{"formula": "4H-SiC (P63mc) doped with 3.8×10²⁰ cm⁻³ N (0.781% of the Si sublattice)", "case": "ordered neutral k-site dopants, 4 C neighbors, undoped-host lattice (r2SCAN), site sym. m, w/o SOC", "xc": "r²SCAN", "remark": "not checked against measurements; another form is close in energy, and other methods may prefer it", "share of the conduction band edge on N [%]": 0.9, "spin splitting of the conduction band edge (minority minus majority) [eV]": 0.011}